{"compound": "Pd13Tl2", "space_group": "Fmmm", "method": "r2SCAN meta-GGA", "shear modulus G [GPa]": 35, "Young's modulus E [GPa]": 97}
{"compound": "ordered RhIn0.8Al0.2", "space_group": "C2/m", "method": "r2SCAN+rVV10", "shear modulus G [GPa]": 68, "Young's modulus E [GPa]": 182}
{"compound": "HfNb2O7", "space_group": "Pa-3", "method": "r2SCAN meta-GGA", "shear modulus G [GPa]": 27, "Young's modulus E [GPa]": 70}
{"compound": "MgAlHf2N4", "space_group": "P4/mmm", "method": "r2SCAN meta-GGA", "shear modulus G [GPa]": 180, "Young's modulus E [GPa]": 434}
{"compound": "Hg2Tl7", "space_group": "P-3m1", "method": "r2SCAN+rVV10", "shear modulus G [GPa]": 6, "Young's modulus E [GPa]": 18}
{"compound": "K2Hf9N12", "space_group": "C2/m", "method": "r2SCAN meta-GGA", "shear modulus G [GPa]": 73, "Young's modulus E [GPa]": 185}
{"compound": "Rb3Sr2NbO6", "space_group": "C2/m", "method": "r2SCAN+rVV10", "shear modulus G [GPa]": 43, "Young's modulus E [GPa]": 108}
{"compound": "ScGeSe", "space_group": "P4/nmm", "method": "r2SCAN+rVV10", "shear modulus G [GPa]": 52, "Young's modulus E [GPa]": 130}